PBEsol run on 3R-AgAlO2, (11-20) facet, d_slab = 7.2 Å finished: IP = 5.1 eV